Relaxed structures from a DFT study of a single Ru adatom at an A step (with a square microfacet), with Co in every third site of its edge, of Ru(0001)

They can include metastable forms and reference structures, such as a clean host or a free molecule. Learned potentials proposed many of the starting structures, and made any amorphous part.

A clean slab (CoRu107, net moment 3.5 μB), relaxed in r2SCAN+rVV10 with the first 54 atoms held:
108
Lattice="8.0898 0 0 0 19.1606 0 0 0 24.5" pbc="T T F"
Ru 0 9.274 2
Ru 2.697 9.274 2
Ru 5.393 9.274 2
Ru 1.348 0.453 2.173
Ru 4.045 0.453 2.173
Ru 6.742 0.453 2.173
Ru 1.348 11.552 2.518
Ru 4.045 11.552 2.518
Ru 6.742 11.552 2.518
Ru 0 2.73 2.691
Ru 2.697 2.73 2.691
Ru 5.393 2.73 2.691
Ru 0 13.829 3.037
Ru 2.697 13.829 3.037
Ru 5.393 13.829 3.037
Ru 1.348 5.007 3.21
Ru 4.045 5.007 3.21
Ru 6.742 5.007 3.21
Ru 1.348 16.106 3.555
Ru 4.045 16.106 3.555
Ru 6.742 16.106 3.555
Ru 0 7.284 3.728
Ru 2.697 7.284 3.728
Ru 5.393 7.284 3.728
Ru 0 18.383 4.073
Ru 2.697 18.383 4.073
Ru 5.393 18.383 4.073
Ru 1.348 9.561 4.246
Ru 4.045 9.561 4.246
Ru 6.742 9.561 4.246
Ru 1.348 1.499 4.592
Ru 4.045 1.499 4.592
Ru 6.742 1.499 4.592
Ru 0 11.838 4.765
Ru 2.697 11.838 4.765
Ru 5.393 11.838 4.765
Ru 0 3.776 5.11
Ru 2.697 3.776 5.11
Ru 5.393 3.776 5.11
Ru 1.348 14.116 5.283
Ru 4.045 14.116 5.283
Ru 6.742 14.116 5.283
Ru 1.348 6.053 5.629
Ru 4.045 6.053 5.629
Ru 6.742 6.053 5.629
Ru 0 16.393 5.801
Ru 2.697 16.393 5.801
Ru 5.393 16.393 5.801
Ru 0 8.33 6.147
Ru 2.697 8.33 6.147
Ru 5.393 8.33 6.147
Ru 1.348 18.67 6.32
Ru 4.045 18.67 6.32
Ru 6.742 18.67 6.32
Ru 1.348 10.617 6.662
Ru 4.045 10.618 6.661
Ru 6.741 10.618 6.662
Ru 2.696 1.805 6.849
Ru 5.395 1.806 6.836
Ru 8.088 1.806 6.837
Ru 0 12.896 7.18
Ru 2.696 12.895 7.179
Ru 5.393 12.896 7.18
Ru 1.347 4.068 7.357
Ru 4.047 4.07 7.356
Ru 6.742 4.064 7.354
Ru 1.348 15.169 7.711
Ru 4.045 15.169 7.711
Ru 6.741 15.174 7.713
Ru 0.001 6.343 7.881
Ru 2.697 6.341 7.882
Ru 5.392 6.342 7.88
Ru -0.001 17.438 8.206
Ru 2.695 17.443 8.197
Ru 5.392 17.435 8.203
Ru 1.348 8.614 8.389
Ru 4.045 8.614 8.388
Ru 6.742 8.614 8.388
Ru 1.366 0.571 8.73
Ru 4.041 0.575 8.712
Ru 6.742 0.557 8.726
Ru 0.001 10.934 8.94
Ru 2.696 10.93 8.938
Ru 5.392 10.935 8.941
Ru 0.001 2.878 9.261
Ru 2.7 2.869 9.252
Ru 5.391 2.874 9.26
Ru 1.349 13.188 9.364
Ru 4.044 13.19 9.364
Ru 6.741 13.177 9.362
Ru 1.345 5.112 9.707
Ru 4.048 5.11 9.706
Ru 6.742 5.108 9.703
Ru 2.696 15.449 9.875
Ru 0.007 15.469 9.873
Ru 5.384 15.469 9.873
Ru 0.001 7.428 10.21
Ru 2.697 7.431 10.213
Ru 5.392 7.429 10.21
Ru 1.33 17.734 10.375
Ru 4.054 17.74 10.371
Ru 6.739 17.773 10.38
Ru 1.349 9.586 10.687
Ru 4.045 9.586 10.686
Ru 6.741 9.587 10.687
Co 2.706 0.741 10.822
Ru 5.383 0.763 10.842
Ru 8.085 0.761 10.847

A clean slab (CoRu107, net moment 1.5 μB), relaxed in PBEsol with the first 54 atoms held:
108
Lattice="8.0733 0 0 0 19.1215 0 0 0 24.45" pbc="T T F"
Ru 0 9.256 1.996
Ru 2.691 9.256 1.996
Ru 5.382 9.256 1.996
Ru 1.346 0.452 2.168
Ru 4.037 0.452 2.168
Ru 6.728 0.452 2.168
Ru 1.346 11.528 2.513
Ru 4.037 11.528 2.513
Ru 6.728 11.528 2.513
Ru 0 2.725 2.686
Ru 2.691 2.725 2.686
Ru 5.382 2.725 2.686
Ru 0 13.8 3.03
Ru 2.691 13.8 3.03
Ru 5.382 13.8 3.03
Ru 1.346 4.997 3.203
Ru 4.037 4.997 3.203
Ru 6.728 4.997 3.203
Ru 1.346 16.073 3.548
Ru 4.037 16.073 3.548
Ru 6.728 16.073 3.548
Ru 0 7.269 3.72
Ru 2.691 7.269 3.72
Ru 5.382 7.269 3.72
Ru 0 18.345 4.065
Ru 2.691 18.345 4.065
Ru 5.382 18.345 4.065
Ru 1.346 9.542 4.238
Ru 4.037 9.542 4.238
Ru 6.728 9.542 4.238
Ru 1.346 1.496 4.582
Ru 4.037 1.496 4.582
Ru 6.728 1.496 4.582
Ru 0 11.814 4.755
Ru 2.691 11.814 4.755
Ru 5.382 11.814 4.755
Ru 0 3.769 5.1
Ru 2.691 3.769 5.1
Ru 5.382 3.769 5.1
Ru 1.346 14.087 5.272
Ru 4.037 14.087 5.272
Ru 6.728 14.087 5.272
Ru 1.346 6.041 5.617
Ru 4.037 6.041 5.617
Ru 6.728 6.041 5.617
Ru 0 16.359 5.79
Ru 2.691 16.359 5.79
Ru 5.382 16.359 5.79
Ru 0 8.313 6.135
Ru 2.691 8.313 6.135
Ru 5.382 8.313 6.135
Ru 1.346 18.632 6.307
Ru 4.037 18.632 6.307
Ru 6.728 18.632 6.307
Ru 1.345 10.595 6.648
Ru 4.037 10.595 6.648
Ru 6.728 10.596 6.648
Ru 2.691 1.802 6.831
Ru 5.384 1.801 6.824
Ru 8.071 1.801 6.824
Ru 0 12.868 7.168
Ru 2.691 12.868 7.166
Ru 5.382 12.868 7.168
Ru 1.345 4.056 7.344
Ru 4.037 4.056 7.344
Ru 6.728 4.056 7.342
Ru 1.346 15.137 7.697
Ru 4.037 15.137 7.697
Ru 6.728 15.14 7.699
Ru 0.001 6.326 7.866
Ru 2.691 6.325 7.867
Ru 5.381 6.326 7.866
Ru -0.001 17.4 8.188
Ru 2.691 17.404 8.18
Ru 5.383 17.4 8.188
Ru 1.345 8.595 8.372
Ru 4.037 8.595 8.372
Ru 6.728 8.596 8.373
Ru 1.357 0.568 8.706
Ru 4.025 0.568 8.706
Ru 6.728 0.554 8.709
Ru 0 10.909 8.923
Ru 2.691 10.906 8.92
Ru 5.382 10.909 8.923
Ru 0 2.865 9.246
Ru 2.691 2.852 9.245
Ru 5.382 2.865 9.246
Ru 6.728 13.158 9.349
Ru 1.347 13.166 9.351
Ru 4.035 13.166 9.351
Ru 1.344 5.098 9.688
Ru 4.038 5.098 9.688
Ru 6.728 5.096 9.686
Ru 0.005 15.43 9.855
Ru 2.691 15.415 9.854
Ru 5.377 15.43 9.855
Ru 0.001 7.407 10.191
Ru 2.691 7.408 10.193
Ru 5.381 7.407 10.191
Ru 1.343 17.722 10.354
Ru 4.039 17.722 10.354
Ru 6.728 17.73 10.36
Co 2.691 0.7 10.743
Ru 1.346 9.561 10.666
Ru 4.036 9.561 10.666
Ru 6.728 9.561 10.666
Ru 0.011 0.751 10.815
Ru 5.371 0.751 10.815

A clean slab (CoRu107, net moment 1.9 μB), relaxed in RPBE with the first 54 atoms held:
108
Lattice="8.2032 0 0 0 19.4292 0 0 0 24.8435" pbc="T T F"
Ru 0 9.405 2.028
Ru 2.735 9.405 2.028
Ru 5.469 9.405 2.028
Ru 1.367 0.46 2.203
Ru 4.102 0.46 2.203
Ru 6.836 0.46 2.203
Ru 1.367 11.714 2.554
Ru 4.102 11.714 2.554
Ru 6.836 11.714 2.554
Ru 0 2.769 2.729
Ru 2.735 2.769 2.729
Ru 5.469 2.769 2.729
Ru 0 14.023 3.079
Ru 2.735 14.023 3.079
Ru 5.469 14.023 3.079
Ru 1.367 5.077 3.255
Ru 4.102 5.077 3.255
Ru 6.836 5.077 3.255
Ru 1.367 16.331 3.605
Ru 4.102 16.331 3.605
Ru 6.836 16.331 3.605
Ru 0 7.386 3.78
Ru 2.735 7.386 3.78
Ru 5.469 7.386 3.78
Ru 0 18.64 4.131
Ru 2.735 18.64 4.131
Ru 5.469 18.64 4.131
Ru 1.367 9.695 4.306
Ru 4.102 9.695 4.306
Ru 6.836 9.695 4.306
Ru 1.367 1.52 4.656
Ru 4.102 1.52 4.656
Ru 6.836 1.52 4.656
Ru 0 12.005 4.832
Ru 2.735 12.005 4.832
Ru 5.469 12.005 4.832
Ru 0 3.829 5.182
Ru 2.735 3.829 5.182
Ru 5.469 3.829 5.182
Ru 1.367 14.313 5.357
Ru 4.102 14.313 5.357
Ru 6.836 14.313 5.357
Ru 1.367 6.138 5.707
Ru 4.102 6.138 5.707
Ru 6.836 6.138 5.707
Ru 0 16.622 5.883
Ru 2.735 16.622 5.883
Ru 5.469 16.622 5.883
Ru 0 8.447 6.233
Ru 2.735 8.447 6.233
Ru 5.469 8.447 6.233
Ru 1.367 18.931 6.408
Ru 4.102 18.931 6.408
Ru 6.836 18.931 6.408
Ru 1.367 10.767 6.753
Ru 4.102 10.767 6.753
Ru 6.836 10.767 6.752
Ru 2.735 1.829 6.941
Ru 5.471 1.83 6.931
Ru 8.202 1.83 6.931
Ru 0 13.075 7.281
Ru 2.735 13.075 7.28
Ru 5.469 13.075 7.281
Ru 1.367 4.124 7.458
Ru 4.103 4.124 7.458
Ru 6.836 4.122 7.457
Ru 1.368 15.382 7.819
Ru 4.102 15.382 7.819
Ru 6.836 15.386 7.821
Ru 0.001 6.43 7.992
Ru 2.735 6.428 7.993
Ru 5.468 6.43 7.992
Ru 0 17.681 8.318
Ru 2.735 17.685 8.311
Ru 5.469 17.681 8.318
Ru 1.367 8.734 8.506
Ru 4.102 8.734 8.506
Ru 6.836 8.734 8.506
Ru 1.379 0.579 8.847
Ru 4.091 0.579 8.847
Ru 6.836 0.565 8.851
Ru 0.001 11.085 9.063
Ru 2.735 11.081 9.06
Ru 5.468 11.085 9.063
Ru 0.002 2.913 9.385
Ru 2.735 2.904 9.379
Ru 5.468 2.913 9.385
Ru 1.369 13.377 9.492
Ru 4.1 13.377 9.492
Ru 6.836 13.368 9.49
Ru 1.365 5.18 9.838
Ru 4.105 5.18 9.838
Ru 6.836 5.178 9.835
Ru 0.007 15.681 10.008
Ru 2.735 15.663 10.008
Ru 5.463 15.681 10.008
Ru 0.002 7.531 10.351
Ru 2.735 7.532 10.353
Ru 5.468 7.531 10.351
Ru 1.361 18.002 10.516
Ru 4.108 18.002 10.516
Ru 6.836 18.018 10.521
Ru 1.368 9.716 10.836
Ru 4.102 9.716 10.836
Ru 6.836 9.716 10.836
Co 2.735 0.724 10.944
Ru 0.007 0.759 10.995
Ru 5.462 0.759 10.995
